Ba3Ag2Ge2 [C2/m] by r²SCAN -> maximum ρλ over the transport axes 104 ×10⁻¹⁶ Ω m²
CsTbTe2 [P6_3/mmc] by r2SCAN+rVV10 -> CBM effective mass 0.47 mₑ
Cu5ZnGe [Cmmm] by r²SCAN -> copper 3d density of states at the Fermi energy per eV per copper atom 0.097, zinc 3d density of states at the Fermi energy per eV per zinc atom 0.006, germanium 4s density of states at the Fermi energy per eV per germanium atom 0.041, germanium 4p density of states at the Fermi energy per eV per germanium atom 0.57
Tl2NiCl8 [C2/m] by r2SCAN+U+rVV10 -> unsigned on-site spin magnetic moment (Ni, w/ SOC) 1.67 μ_B
CsK2BAs2 [C2/c] by r2SCAN+rVV10 -> calculated band gap 1.80 eV
C6H4Br2O [P2_1/c] by r2SCAN with spin–orbit coupling -> spin-orbit-induced spin splitting in the valence band 0.00 meV, coefficient α of the SOC-induced valence-band spin splitting 0.00 eV Å, SOC-induced conduction-band spin splitting 0.00 meV, spin-splitting strength α in the conduction band 0.00 eV Å
Rb2FeBr4 [P-1] by r2SCAN+U+rVV10 shifted to the HSE06 gap -> direct absorption edge (α = 1 μm⁻¹) 3.82 eV, calculated absorption onset relative to the band gap 0.24 eV, direct absorption edge (α = 10 μm⁻¹) 4.90 eV, direct optical absorption coefficient α at λ = 589 nm 0.00 per μm, ideal solar cell efficiency for a 0.5 μm thick absorber with direct absorption only 0.3 %
Ru2AlSn [Fm-3m] by r²SCAN -> Ru–Al nearest-neighbor distance 2.68 Å, Ru–Sn nearest-neighbor distance 2.68 Å